BaCa2PtO5 [Immm] by r2SCAN -> average QTAIM charge of Ba 1.56 e, average QTAIM charge of Ca 1.57 e, average QTAIM charge of Pt 1.58 e, average QTAIM charge of O -1.25 e
Zn2(BO3)Cl [R-3c] by r2SCAN -> average QTAIM charge of Zn 1.35 e, average QTAIM charge of B 2.42 e, average QTAIM charge of O -1.48 e, average QTAIM charge of Cl -0.67 e
Th6AsP2S3 [C2/m] by r2SCAN -> average QTAIM charge of Th 1.81 e, average QTAIM charge of As -1.85 e, average QTAIM charge of P -2.00 e, average QTAIM charge of S -1.66 e
BaAu3 [R-3m] by r2SCAN -> average QTAIM charge of Ba 1.40 e, average QTAIM charge of Au -0.47 e
Rb2Na2SI2 [I4/mmm] by r2SCAN+rVV10 -> average QTAIM charge of Rb 0.81 e, average QTAIM charge of Na 0.85 e, average QTAIM charge of S -1.58 e, average QTAIM charge of I -0.86 e
Tl3Pm2ErTe6 [C2/m] by r2SCAN+rVV10 -> average QTAIM charge of Tl 0.50 e, average QTAIM charge of Pm 1.74 e, average QTAIM charge of Er 1.78 e, average QTAIM charge of Te -1.13 e
ScZn11Al [C2/m] by r2SCAN -> average QTAIM charge of Sc 1.51 e, average QTAIM charge of Zn -0.23 e, average QTAIM charge of Al 1.07 e
C9H10N4O [P-1] by r2SCAN+rVV10 -> average QTAIM charge of C 0.52 e, average QTAIM charge of H 0.20 e, average QTAIM charge of O -1.16 e, average QTAIM charge of N -1.37 e
K3TiF6 [P-1] by r2SCAN+U -> average QTAIM charge of K 0.90 e, average QTAIM charge of Ti 2.19 e, average QTAIM charge of F -0.82 e
Ba6AsSe2I3 [C2/m] by r2SCAN+rVV10 -> average QTAIM charge of Ba 1.29 e, average QTAIM charge of As -1.96 e, average QTAIM charge of Se -1.53 e, average QTAIM charge of I -0.91 e
thortveitite-type Mn2P2O7 by r2SCAN+U -> average QTAIM charge of Mn 1.62 e, average QTAIM charge of P 3.90 e, average QTAIM charge of O -1.58 e
RaPaO2N [P4/mmm] by r2SCAN -> average QTAIM charge of Ra 1.58 e, average QTAIM charge of Pa 2.74 e, average QTAIM charge of O -1.35 e, average QTAIM charge of N -1.62 e
Ca2(Cl2)(SO4)2 [C2/m] by r2SCAN -> average QTAIM charge of Ca 1.69 e, average QTAIM charge of S 4.11 e, average QTAIM charge of Cl 0.00 e, average QTAIM charge of O -1.45 e
YScTi2Ge2 [P4mm] by r2SCAN -> average QTAIM charge of Y 1.57 e, average QTAIM charge of Sc 1.45 e, average QTAIM charge of Ti 0.73 e, average QTAIM charge of Ge -2.25 e
Ir2ZnB [Cmcm] by r2SCAN -> average QTAIM charge of Ir -0.43 e, average QTAIM charge of Zn 0.58 e, average QTAIM charge of B 0.29 e
MnCu3 [Pmmn] by r2SCAN -> average QTAIM charge of Mn 0.69 e, average QTAIM charge of Cu -0.23 e
MgInSn2 [P4/mmm] by r2SCAN -> average QTAIM charge of Mg 1.48 e, average QTAIM charge of In 0.18 e, average QTAIM charge of Sn -0.83 e
Ti2FeCo3 [P-3m1] by r2SCAN -> average QTAIM charge of Ti 1.35 e, average QTAIM charge of Fe 0.11 e, average QTAIM charge of Co -0.94 e
Co2NiZnN [P4/mmm] by r2SCAN -> average QTAIM charge of Co 0.42 e, average QTAIM charge of Ni 0.25 e, average QTAIM charge of Zn 0.26 e, average QTAIM charge of N -1.35 e
La3Rh8Au [R-3m] by r2SCAN -> average QTAIM charge of La 1.49 e, average QTAIM charge of Rh -0.45 e, average QTAIM charge of Au -0.82 e
Ni9Sn2S2 [I-4m2] by r2SCAN -> average QTAIM charge of Ni 0.03 e, average QTAIM charge of Sn 0.56 e, average QTAIM charge of S -0.68 e
V10Fe [C2/m] by r2SCAN -> average QTAIM charge of V 0.12 e, average QTAIM charge of Fe -1.24 e
K2Fe(TeO4)2·2H2O [P-1] by r2SCAN+U -> average QTAIM charge of K 0.89 e, average QTAIM charge of Fe 1.55 e, average QTAIM charge of H 0.64 e, average QTAIM charge of Te 3.14 e, average QTAIM charge of O -1.22 e
LiFeV(P2O7)2 [P1] by r2SCAN+U -> average QTAIM charge of Li 0.92 e, average QTAIM charge of Fe 2.08 e, average QTAIM charge of V 2.34 e, average QTAIM charge of P 3.89 e, average QTAIM charge of O -1.49 e
C6H7CdI2NO [P-1] by r2SCAN+rVV10 -> average QTAIM charge of N -0.77 e, average QTAIM charge of H 0.09 e, average QTAIM charge of Cd 1.01 e, average QTAIM charge of C 0.15 e, average QTAIM charge of O -0.72 e, average QTAIM charge of I -0.51 e
Sr2Rh4CuSn3 [P-4m2] by r2SCAN -> average QTAIM charge of Sr 1.41 e, average QTAIM charge of Rh -0.88 e, average QTAIM charge of Cu -0.04 e, average QTAIM charge of Sn 0.25 e
KCdAcBr6 [P-31c] by r2SCAN+rVV10 -> average QTAIM charge of K 0.86 e, average QTAIM charge of Cd 1.10 e, average QTAIM charge of Ac 2.19 e, average QTAIM charge of Br -0.69 e
Ti5VCo6 [Immm] by r2SCAN -> average QTAIM charge of Ti 1.33 e, average QTAIM charge of V 0.78 e, average QTAIM charge of Co -1.24 e
LiCl5 [Cm] by r2SCAN+rVV10 -> average QTAIM charge of Li 0.90 e, average QTAIM charge of Cl -0.18 e
Hf2BiP [P6_3/mmc] by r2SCAN -> average QTAIM charge of Hf 1.59 e, average QTAIM charge of Bi -1.18 e, average QTAIM charge of P -2.01 e
YMo3B7 [Pnma] by r2SCAN -> average QTAIM charge of Y 1.66 e, average QTAIM charge of Mo 0.86 e, average QTAIM charge of B -0.60 e
Sc3ZrSi8 [Pmm2] by r2SCAN -> average QTAIM charge of Sc 1.48 e, average QTAIM charge of Zr 1.45 e, average QTAIM charge of Si -0.73 e